DFT results

According to DFT-r2SCAN, Be diffusion by exchange with a vacancy in Ta$_2$N in P-31m (on Ta's site, paired with a vacancy of Ta) has a magnetic moment of Be in the lowest-energy state of 0 Bohr magnetons, a defect-induced volume change upon relaxation, lowest-energy state of -5.6 Å3 and a minimum Be-N distance in the ground state of 1.67 angstrom.

At the DFT-r2SCAN level, an added Be atom in a-Ta$_{40}$W$_{35}$Si$_{25}$ (relaxed from the largest voids, mean over sites) (remark: a learned potential made the glass) shows a magnetic moment of Be at the saddle point of the lowest-barrier hop of 0 Bohr magnetons and a closest-atom distance from Be at the transition state of the lowest-barrier diffusion hop of 2.19 angstrom.